Sr2PdCu4Ga3 (#115) by DFT (r2SCAN) => permittivity at 633 nm (ε1) -9.0, permittivity at 633 nm (ε2) 12
CaRu2Al2B (P4/mmm) by DFT (r2SCAN) => field gradient Vzz (Ca) -2.44 ×10²¹ V/m², field gradient's asymmetry (Ca) 0.00, quadrupole coupling size (Ca) 2.41 MHz, highest NQR line (Ca) 0.516 MHz, field gradient Vzz (Ru) 8.93 ×10²¹ V/m², field gradient's asymmetry (Ru) 0.47
La6SiAs2Te3 (#12) by r2SCAN+rVV10 => band centre from the Fermi level (filled shells, As 4s) -10.51 eV, electrons per atom (filled shells, As 4p) 3.8, band centre from the Fermi level (filled shells, As 4p) -2.52 eV, electrons per atom (filled shells, Te 5s) 1.6, band centre from the Fermi level (filled shells, Te 5s) -11.82 eV, electrons per atom (filled shells, Te 5p) 4.4
Cs2Hg3S4 (#72) by r2SCAN+rVV10 => shear modulus 12.7 GPa, Young's modulus 33.0 GPa, Poisson ratio 0.30, density 6.33 g/cm³, hydrostatic bulk modulus 27.9 GPa, universal anisotropy index 0.35
NiTeF6 (#148) by r2SCAN+U => electron density of states mass 8.5 m_e, effective density of conduction states at 300 K 6.2e+20 per cm³, distance to the next conduction band of its spin 0.05 eV, hole mass 3.7 m_e, hole density of states mass 4.9 m_e, effective density of valence states at 300 K 2.7e+20 per cm³
K2Ni(CO3)2·4H2O (P21/c) by r2SCAN+U+rVV10 => hole mass (along b) 6.9 m_e
fluckite (CaMn(HAsO4)2·2H2O) by r2SCAN+U+rVV10 => shear modulus 23.2 GPa, Young's modulus 60.3 GPa, Poisson ratio 0.30, density 3.18 g/cm³, hydrostatic bulk modulus 47.5 GPa, universal anisotropy index 1.5 [measured: density = 3.05 g/cm³ (fluckite, measured specific gravity)]
Nb6ZnSn (Cmmm) by DFT (r2SCAN) => colour CIELAB (L*) 82, colour CIELAB (a*) -1, colour CIELAB (b*) 4, colour CIELAB (C*) 5
3R-gallium monoselenide by r2SCAN+rVV10 shifted to the HSE06 gap => refractive index at 589 nm (across c) 2.89, refractive index at 589 nm (along c) 2.92 [measured: GaSe (phase not stated): refractive index = 2.787 (at 10600 nm, in the basal plane), refractive index = 2.57 (single crystal, at 1060 nm, along c, 293 K)]
LaPt4Bi (#216) by DFT (r2SCAN) => nearest neighbours (Pt–Pt) 2.74 Å, nearest neighbours (La–Pt) 3.22 Å, nearest neighbours (Pt–Bi) 3.22 Å
LaCr2AmO6 (Pmc21) by hybrid DFT (HSE06) => computed band gap 3.09 eV
C28H26FeN4O18 (#2) by hybrid DFT (HSE06) => computed gap of one spin 2.64 eV
Ti2PdPtZn4 (P-4m2) by DFT (r2SCAN) => resistivity times mean free path along worst axis 28.2 ×10⁻¹⁶ Ω m²
MnNiZn (#44) by DFT (r2SCAN) => elastic constant (C11) 183 GPa, elastic constant (C12) 136 GPa, elastic constant (C13) 82.9 GPa, elastic constant (C22) 168 GPa, elastic constant (C23) 129 GPa, elastic constant (C33) 179 GPa
CeIr2Sn2 (P4/nmm) by DFT (r2SCAN) => net magnetic moment 0.00 μB per atom
SrPdCu2Ga4 (#166) by DFT (r2SCAN) => mean Bader charge (Sr) 1.36 e, mean Bader charge (Pd) -0.64 e, mean Bader charge (Cu) -0.27 e, mean Bader charge (Ga) -0.05 e
Zr2TiPd4As4 (#6) by DFT (r2SCAN) => mean Bader basin volume (Zr) 13.9 Å³, mean Bader basin volume (Ti) 10.8 Å³, mean Bader basin volume (Pd) 18.1 Å³, mean Bader basin volume (As) 20.8 Å³
C10H17Cl5ORuS2 (#2) by r2SCAN+rVV10 => volume 11.6 Å³ per atom
Ba2CuZn3Ga4 (#115) by DFT (r2SCAN) => unscreened plasma energy of free electrons 4.83 eV, least unscreened plasma energy over polarisations 3.93 eV, lowest plasmon 11.10 eV, plasmonic quality −ε1/ε2 at 633 nm 0.46, sunlight absorbed by an opaque piece 38 %, daylight through a 10 nm film 30 %
LiFe(SO4)2 (P21) by r2SCAN+U => nearest neighbours (S–O) 1.43 Å, nearest neighbours (Li–O) 1.86 Å, nearest neighbours (Fe–O) 1.99 Å
TlU(AsO4)2 (#164) by r2SCAN+U => volume 18.3 Å³ per atom
BaLa5Ag6 (Cmmm) by DFT (r2SCAN) => width of hyperbolic range 0.00 eV, mean interband ε2 from 800 to 2500 nm 21
CaNi4Sb12 (#204) by DFT (r2SCAN) => absorption of a small sphere in water (400 to 700 nm) 12 μm²/μm³, absorption of a small sphere in water (700 to 1350 nm) 4.5 μm²/μm³
Cd4MnS5 (#160) by r2SCAN+rVV10 => electron density of states mass 0.20 m_e, effective density of conduction states at 300 K 2.2e+18 per cm³, distance to the next conduction band of its spin 0.92 eV, hole mass 1.9 m_e, hole density of states mass 3.2 m_e, effective density of valence states at 300 K 1.4e+20 per cm³